Formula; Space group; Case; Theory; Remark; Conduction-band effective mass [m0]
S1 Se1 Zn2; P3m1, no. 156; 4 + 4 superlattice; LDA; -; 0.12
Li1 Na1 Sb2 Se4; Pmm2, no. 25; 1 + 1 superlattice; r²SCAN; doubtful: the gap is so narrow that the bands may be inverted; 0.06